Crystal & Space group & Case & Functional & Average DOS within approximately ±0.2 eV of the Fermi level [states/eV per atom] \\
\hline
(100) orthorhombic PdNiGe$_{2}$ surface & Pmn2$_{1}$, #31 & d$_{slab}$ = 7.0 Å & r2SCAN & 0.452 \\